Q: What does OFR2 give for a neutral missing Sn atom (next to 1 Ag and 6 Au) in orthorhombic Au5Ag3In6Sn2 [#25] (calculated in a cell of 32 atoms) (remark: doubtful)?
A: The near-Fermi-level density of states (DOS, window half-width ≈ 0.4 eV) is 0.361 states/eV per atom.